compound; case; method; remark; screening function φ(1.6 Å); screening function φ(1.8 Å); screening function φ(2 Å); screening function φ(2.2 Å); screening function φ(2.4 Å); screening function φ(2.6 Å)
an isolated pair of neutral Ti and Cs atoms; lowest electronic state found, the interaction energy over the bare nuclei's repulsion; scalar-relativistic r2SCAN; "not checked against measurements; r2SCAN's free Ti atom has a configuration that isn't the lowest in CCSD(T)"; 0.00174; 0.000904; 0.000443; 0.000201; 7.48e-05; 8.77e-07